formula & space group & method & result & experimental value \\
\hline
GeSi7 & P-43m & Boltzmann equation in r2SCAN & ratio of coherence conductivity κ$_{c}$ to total lattice thermal conductivity κ$_{L}$ at 300 K (BTE with the r2SCAN functional) 0.37 %; highest-to-lowest directional ratio of lattice thermal conductivity κ$_{l}$ at 300 K obtained by solving the BTE with r2SCAN force constants 1.00; κ$_{lat}$ along the lowest-conductivity axis (T = 300 K, BTE, r²SCAN) 68.64 W/(m·K); average relative linewidth ⟨Γ/ω⟩ at 300 K from the r2SCAN phonon Boltzmann equation 0.30 %; average κ$_{L}$ at 300 K (BTE, r2SCAN) 68.64 W/(m·K); isotropically averaged lattice contribution to the thermal conductivity for a crystallite size of 20 nm at 300 K (DFT, r2SCAN) 9.29 W/(m·K) & - \\
SrBiO$_{2}$Cl & Cmcm & Boltzmann equation in r2SCAN+rVV10 & ratio of coherence conductivity κ$_{c}$ to total lattice thermal conductivity κ$_{L}$ at 300 K (BTE with the r2SCAN functional) 4.01 %; highest-to-lowest directional ratio of lattice thermal conductivity κ$_{l}$ at 300 K obtained by solving the BTE with r2SCAN force constants 4.68; κ$_{lat}$ along the lowest-conductivity axis (T = 300 K, BTE, r²SCAN) 1.34 W/(m·K); average relative linewidth ⟨Γ/ω⟩ at 300 K from the r2SCAN phonon Boltzmann equation 2.26 %; average κ$_{L}$ at 300 K (BTE, r2SCAN) 3.86 W/(m·K) & - \\
zincblende MgS & - & Boltzmann equation in r2SCAN & ratio of coherence conductivity κ$_{c}$ to total lattice thermal conductivity κ$_{L}$ at 300 K (BTE with the r2SCAN functional) 0.45 %; highest-to-lowest directional ratio of lattice thermal conductivity κ$_{l}$ at 300 K obtained by solving the BTE with r2SCAN force constants 1.00; κ$_{lat}$ along the lowest-conductivity axis (T = 300 K, BTE, r²SCAN) 43.36 W/(m·K); average frequency-normalised phonon broadening at 300 K at the r2SCAN level 0.6 %; average κ$_{L}$ at 300 K (BTE, r2SCAN) 43.36 W/(m·K) & - \\
Cd$_{2}$Si$_{2}$AsP$_{3}$ & C2 & Boltzmann equation in r2SCAN & ratio of coherence conductivity κ$_{c}$ to total lattice thermal conductivity κ$_{L}$ at 300 K (BTE with the r2SCAN functional) 0.72 %; highest-to-lowest directional ratio of lattice thermal conductivity κ$_{l}$ at 300 K obtained by solving the BTE with r2SCAN force constants 1.16; κ$_{lat}$ along the lowest-conductivity axis (T = 300 K, BTE, r²SCAN) 9.28 W/(m·K); average relative linewidth ⟨Γ/ω⟩ at 300 K from the r2SCAN phonon Boltzmann equation 0.93 %; average κ$_{L}$ at 300 K (BTE, r2SCAN) 9.87 W/(m·K) & - \\
pseudowollastonite-type SrSiO$_{3}$ & - & Boltzmann equation in r2SCAN & ratio of coherence conductivity κ$_{c}$ to total lattice thermal conductivity κ$_{L}$ at 300 K (BTE with the r2SCAN functional) 11.00 %; highest-to-lowest directional ratio of lattice thermal conductivity κ$_{l}$ at 300 K obtained by solving the BTE with r2SCAN force constants 1.42; κ$_{lat}$ along the lowest-conductivity axis (T = 300 K, BTE, r²SCAN) 2.61 W/(m·K); average frequency-normalised phonon broadening at 300 K at the r2SCAN level 2.2 %; avg. lattice thermal conductivity (LTC) at 300 K with the r2SCAN meta-GGA 2.98 W/(m·K) & - \\
Ba$_{6}$ZrS$_{8}$ & Fm$\bar{3}$m & Boltzmann equation in r2SCAN & ratio of coherence conductivity κ$_{c}$ to total lattice thermal conductivity κ$_{L}$ at 300 K (BTE with the r2SCAN functional) 6.24 %; highest-to-lowest directional ratio of lattice thermal conductivity κ$_{l}$ at 300 K obtained by solving the BTE with r2SCAN force constants 1.00; lattice thermal conductivity along the least conductive direction at 300 K (r2SCAN) 2.43 W/(m·K); average relative linewidth ⟨Γ/ω⟩ at 300 K from the r2SCAN phonon Boltzmann equation 2.89 %; average κ$_{L}$ at 300 K (BTE, r2SCAN) 2.43 W/(m·K) & - \\
Cd$_{2}$ZnS$_{3}$ & Imm2 & Boltzmann equation in r2SCAN+rVV10 & ratio of coherence conductivity κ$_{c}$ to total lattice thermal conductivity κ$_{L}$ at 300 K (BTE with the r2SCAN functional) 1.22 %; highest-to-lowest directional ratio of lattice thermal conductivity κ$_{l}$ at 300 K obtained by solving the BTE with r2SCAN force constants 1.21; κ$_{lat}$ along the lowest-conductivity axis (T = 300 K, BTE, r²SCAN) 8.49 W/(m·K); average relative linewidth ⟨Γ/ω⟩ at 300 K from the r2SCAN phonon Boltzmann equation 0.95 %; average κ$_{L}$ at 300 K (BTE, r2SCAN) 9.28 W/(m·K) & - \\
LiNbO3-type MgTiO$_{3}$ & R3c & Boltzmann equation in r2SCAN & ratio of coherence conductivity κ$_{c}$ to total lattice thermal conductivity κ$_{L}$ at 300 K (BTE with the r2SCAN functional) 4.00 %; highest-to-lowest directional ratio of lattice thermal conductivity κ$_{l}$ at 300 K obtained by solving the BTE with r2SCAN force constants 1.05; lattice thermal conductivity along the least conductive direction at 300 K (r2SCAN) 12.17 W/(m·K); average relative linewidth ⟨Γ/ω⟩ at 300 K from the r2SCAN phonon Boltzmann equation 1.30 %; average κ$_{L}$ at 300 K (BTE, r2SCAN) 12.54 W/(m·K) & MgTiO3 (R-3): thermal conductivity 7.53 W/(m K) (commercial dielectric ceramic grade) \\